{"compound": "a-SiO2 (4.1 OH/nm²)", "system": "reaction [CH3O3S]* + MoCl5 → Cl* + [CH3O3S]MoCl4 at a full inhibitor layer of methanesulfonic acid (bound by MeSO3H + OH* → CH3SO3* + H2O; 3.4 per nm²), 1.45 nm² cell, gas at 10 Pa", "method": "transition-state theory on HSE06-D3(BJ)//r²SCAN+rVV10", "remark": "not checked against measurements; one patch of a glass that a learned potential made; the slab has a lower form; with estimated vibrations", "log10 of the rate constant of desorption of the gaseous product in s⁻¹ (400 °C)": 12.4}